Computed values

Calculations on the aqueous cleavage of the Sn-O bond of Sn(OH)3-OZn(OH)(H2O)2 (a cluster model of an oxide of In, Ga, Zn or Sn, such as IGZO or ITO) by H2O2 (keeping its O-O bond) (with 3 more explicit water molecules and 1 mol dm⁻³ etchant, entering group attaches to the metal first, not the most favourable route found) with ωB97M-V/SMD//B3LYP-D4 (remark: this method missed its lab check; the metal has fewer neighbors than in many solids, so may react far more easily than its film; the metal may hold too few waters; ωB97M-V's barriers on metals are below measured ones; forms with a further bridge, which can be much lower, were left out) yield a ΔG‡(25 °C, largest rise from reactants or any earlier minimum) of 45.6 kJ/mol.
Calculations on the aqueous cleavage of the Si-N bond of Si(NH2)2F-NHSiH3 (a cluster model of silicon nitride) by acetic acid (3 additional explicit water molecules, 1 M etchant, associative pathway, not the lowest path found) with r²SCAN-D4/SMD//B3LYP-D4 (remark: this method missed its lab check; ωB97M-V's Si-N barriers are far below those from measured etch rates) yield a ΔG‡(25 °C, largest rise from reactants or any earlier minimum) of 51.2 kJ/mol.
Calculations on the aqueous oxidation of the Si-H bond of Si(SiH3)3-H (a cluster model of silicon) by H2SO5 (3 further explicit waters, etchant at 1 mol/L, its parts already together, one-step oxidation) with LC-ωPBE-D3(BJ)/SMD//B3LYP-D4 (remark: this method missed its lab check; B3LYP-D4 and ωB97M-V disagree, so the saddle may be misplaced) yield a ΔG‡(25 °C, largest rise from reactants or any earlier minimum) of 157.3 kJ/mol and a log10 of the per-bond transition state theory rate in s⁻¹ at 25 °C with 1 M preformed etchant complex of -14.8.
Calculations on the aqueous reaction Ga(OH)2(H2O)-OSi(OH)3 + F⁻ (Ga–O cleavage, Ga silicate cluster model) (3 extra explicit H2O, [etchant] = 1 M, incoming ligand coordinates to the metal first) with r²SCAN-D4/SMD//B3LYP-D4 (remark: this method missed its lab check; the metal has fewer neighbors than in many solids, so may react far more easily than its film; the metal may hold too few waters; ωB97M-V's barriers on metals are below measured ones; forms with a further bridge, which can be much lower, were left out) yield a ΔG‡(25 °C, largest rise from reactants or any earlier minimum) of 41.2 kJ/mol and a log10 of the per-bond transition state theory rate in s⁻¹ at 25 °C in 1 M etchant of 5.6.
Calculations on the breaking of the Si–C bond in Si(OH)3-CH2SiH3 (model cluster for SiC or SiCO) by aqueous H3PO4 (3 additional explicit water molecules, 1 M etchant, dissociative pathway) with r²SCAN-D4/SMD//B3LYP-D4 (remark: this method missed its lab check) yield a ΔG‡(25 °C, largest rise from reactants or any earlier minimum) of 127.8 kJ/mol and a log10 of the per-bond transition state theory rate in s⁻¹ at 25 °C in 1 M etchant of -9.6.
Calculations on the aqueous reaction of HF with Si(NH2)3–NHSiH3 (a molecular model of silicon nitride) to cleave the Si–N linkage (3 additional explicit H₂O, etchant at 1 mol L⁻¹, associative reaction path) with PBE0-D3(BJ)/SMD//B3LYP-D4 (remark: this method missed its lab check; probably overstates the barrier, as another protonated group would leave first; ωB97M-V's Si-N barriers are far below those from measured etch rates) yield a ΔG‡(25 °C, largest rise from reactants or any earlier minimum) of 56.7 kJ/mol and a log10 of the per-bond transition state theory rate in s⁻¹ at 25 °C in 1 M etchant of 2.9.
Calculations on the H3O⁺-assisted cleavage of the Si-O bond in the HSQ model cluster SiH3-OSiH3 by aqueous HF (associative mechanism, 3 additional explicit waters, preformed etchant complex at 1 mol/L) with ωB97M-V/C-PCM//B3LYP-D4 (remark: this method missed its lab check) yield a ΔG‡(25 °C, largest rise from reactants or any earlier minimum) of 65.8 kJ/mol and a log10 of the per-bond transition state theory rate in s⁻¹ at 25 °C with 1 M preformed etchant complex of 1.3.
With LC-ωPBE-D3(BJ)/SMD//B3LYP-D4, we obtain for the aqueous cleavage of the Si-O bond of Si(OH)3-OGe(OH)3 (a cluster model of SiGe's oxide) by water (3 further explicit waters, in pure water, an alternative to the lowest path found, associative path) (remark: this method missed its lab check) a ΔG‡(25 °C, largest rise from reactants or any earlier minimum) of 78.7 kJ/mol.
Calculations on the aqueous reaction of HF with Si(NH2)3–NH2 (a molecular model of silicon nitride) to cleave the Si–N linkage (3 additional explicit water molecules, 1 M etchant, associative pathway, not the lowest path found) with LC-ωPBE-D3(BJ)/SMD//B3LYP-D4 (remark: this method missed its lab check; ωB97M-V's Si-N barriers are far below those from measured etch rates) yield a ΔG‡(25 °C, largest rise from reactants or any earlier minimum) of 23.4 kJ/mol.
Calculations on Si–N bond cleavage by aqueous OH⁻ in the silicon nitride cluster model SiF3-NH2 (3 additional explicit H₂O, etchant at 1 mol L⁻¹, associative reaction path) with ωB97M-V/SMD//B3LYP-D4 (remark: this method missed its lab check; ωB97M-V's Si-N barriers are far below those from measured etch rates) yield a ΔG‡(25 °C, largest rise from reactants or any earlier minimum) of 39.6 kJ/mol, a log10 of the per-bond transition state theory rate in s⁻¹ at 25 °C in 1 M etchant of 5.9 and a per-bond log_10(k_TST/L mol⁻¹ s⁻¹) at 25 °C in the dilute limit of 5.9.
Calculations on Si-Ge bond breaking by F⁻(aq) in SiGe modeled as a SiH2(OH)-Ge(SiH3)3 cluster (3 additional explicit H₂O, etchant at 1 mol L⁻¹, alternative pathway (direct, no adduct) rather than the lowest found) with ωB97M-V/SMD//B3LYP-D4 (remark: this method missed its lab check; ωB97M-V's barriers for Ge and SiGe are far above those from measured etch rates) yield a ΔG‡(25 °C, largest rise from reactants or any earlier minimum) of 76.3 kJ/mol.
With PBE0-D3(BJ)/SMD//B3LYP-D4, we obtain for the aqueous cleavage of the Si-Si bond of Si(OH)3-SiH3 (a cluster model of silicon) by HF2⁻ (3 further explicit waters, etchant at 1 mol/L, associative path) (remark: this method missed its lab check) a ΔG‡(25 °C, largest rise from reactants or any earlier minimum) of 51.3 kJ/mol and a log10 of the per-bond transition state theory rate in s⁻¹ at 25 °C in 1 M etchant of 3.8.
With r²SCAN-D4/SMD//B3LYP-D4, we obtain for the aqueous cleavage of the Si-Ge bond of Si(GeH3)(OH)2-GeH3 (a cluster model of SiGe) by OH⁻ (3 further explicit waters, etchant at 1 mol/L, associative path) (remark: this method missed its lab check; ωB97M-V's barriers for Ge and SiGe are far above those from measured etch rates) a ΔG‡(25 °C, largest rise from reactants or any earlier minimum) of 52.0 kJ/mol and a log10 of the per-bond transition state theory rate in s⁻¹ at 25 °C in 1 M etchant of 3.7.
Calculations on Ga–As bond cleavage in Ga(OH)2(H2O)-AsH2 (a cluster model of GaAs) by HCl in aqueous solution (reactants plus 3 explicit H2O, preformed etchant complex conc. 1 M, direct non-adduct route) with ωB97M-V/SMD//B3LYP-D4 (remark: this method missed its lab check; a lower path may exist; the metal has fewer neighbors than in many solids, so may react far more easily than its film; the metal may hold too few waters; ωB97M-V's barriers on metals are below measured ones) yield a free energy of activation ΔG_act (25 °C, max. rise from reactants or any prior minimum, even off-path) of 90.6 kJ/mol and a log10 of the per-bond transition state theory rate in s⁻¹ at 25 °C with 1 M preformed etchant complex of -3.1.
With ωB97M-V/SMD//B3LYP-D4, we obtain for the aqueous cleavage of the W-O bond of WO2(OH)-OWO2OH (a cluster model of WO3) by H3PO4 (3 further explicit waters, etchant at 1 mol/L, an alternative to the lowest path found, a path on which the metal first binds the new group) (remark: this method missed its lab check; the metal has fewer neighbors than in many solids, so may react far more easily than its film; the metal may hold too few waters; ωB97M-V's barriers on metals are below measured ones; forms with a further bridge, which can be much lower, were left out) a ΔG‡(25 °C, largest rise from reactants or any earlier minimum) of 45.1 kJ/mol.
With r²SCAN-D4/SMD//B3LYP-D4, we obtain for the hydrolytic scission of the Si–N linkage of SiF3-NHSiH3, a molecular model of silicon nitride, facilitated by 1,2-diaminoethane in aqueous medium (3 additional explicit water molecules, 1 M etchant, associative pathway, not the lowest path found) (remark: this method missed its lab check; rough, as a constrained structure stands in for a saddle; ωB97M-V's Si-N barriers are far below those from measured etch rates) a ΔG‡(25 °C, largest rise from reactants or any earlier minimum) of 49.5 kJ/mol.